DFT results

crystal, symmetry, theory, interband contribution to ε2 at 0.5 eV, interband contribution to ε2 at 0.75 eV, interband contribution to ε2 at 1 eV, interband contribution to ε2 at 1.25 eV, interband contribution to ε2 at 1.5 eV, interband contribution to ε2 at 2 eV
Se8SnZr4, R-3m, r2SCAN+rVV10, 7.2, 1.8, 0.54, 0.78, 1.4, 8.1